Simulation summary

Within r2SCAN meta-GGA, monoclinic LaCa$_{2}$SbO$_{6}$ [P2$_{1}$/c] is found to have a G-modulus of 61.6 GPa, a Young modulus of 160 GPa, a transverse contraction ratio of 0.30, a mass per unit volume of 5.18 g/cc, a K of 130 GPa and an A$_{U}$ of 0.32.

Tl2AgCuSe4 [I-4] was studied in r2SCAN+rVV10, where its Cu–Se nearest-neighbor distance equals 2.39 Å, its Ag–Se nearest-neighbor distance equals 2.62 Å and its Tl–Se nearest-neighbor distance equals 2.69 Å.

Within r2SCAN+rVV10, Na2EuInSb2 [Pmc21] is found to have a DOS(E$_{F}$) (with SOC) of 0.42 per eV per atom.

orthorhombic La$_{2}$O$_{4}$ [Immm] was studied in r2SCAN + SOC, where its spin splitting of the valence band equals 0.00 meV, its k-linear spin-splitting coefficient of the valence band equals 0.00 eV Å, its conduction-electron spin splitting equals 0.00 meV and its spin-splitting coefficient α for conduction electrons equals 0.00 eV Å.